Calculated properties

| formula | system | theory | remark | result |
|---|---|---|---|---|
| tetragonal (P42/nmc) HfO2 with Si on 6.25% of the cation sites | clamped to the polar phase's (111) plane at +3% biaxial strain, in its own lowest orientation, one quasi-random Hf30Si2O64 cell | r2SCAN+rVV10 | the tetragonal cell is distorted, and is tetragonal only on average | mean Born charge of silicon 3.79 e; mean Born charge of hafnium 5.16 e; mean Born charge of oxygen -2.54 e |
| Si-doped tetragonal Hf$_{0.5}$Zr$_{0.5}$O$_{2}$ (P42/nmc) with 6.25% of the cation sites substituted | epitaxially strained to the (001) plane of the polar phase at -2% biaxial strain, in its own lowest-energy orientation, single Hf$_{15}$Zr$_{15}$Si$_{2}$O$_{64}$ SQS | r2SCAN+rVV10 | the tetragonal cell is distorted, and is tetragonal only on average | mean Born charge of silicon 3.92 e; mean Born charge of hafnium 5.20 e; mean Born charge of zirconium 5.28 e; mean Born charge of oxygen -2.58 e |